Calculated properties

When a substitutional silver impurity at the palladium site in VPd3 in P63/mmc (1 out of 18) is calculated with HSE06 hybrid DFT (remark: doubtful: the cells may be in different spin or electronic states, so their differences needn't come from the stated change), the density of states within about 0.4 eV of the Fermi energy is 0.297 states/eV per atom, the spin polarization near EF is 17.72 % and the maximum spin magnetic moment on a single atom is 2.052 μB.
We ran HSE06 hybrid DFT on a freestanding sheet of ordered GaTe0.5S0.5 and found that its electron affinity (EA) is 3.71 eV.
We ran HSE06 hybrid DFT on a neutral oxygen monovacancy (site 1 of 8) in ordered Zr0.5Ti0.5GeO4 in Cm (36-atom host supercell) and found that its calculated largest energy gap near the Fermi level is 2.910 eV and its calculated energy gap between occupied and unoccupied states is 2.910 eV.
We ran r2SCAN meta-GGA on a neutral nitrogen monovacancy (site 5 of 5) in GaAl5N5P in Cm (36-atom supercell, referenced to the pure elements) and found that its defect formation energy is 5.43 eV.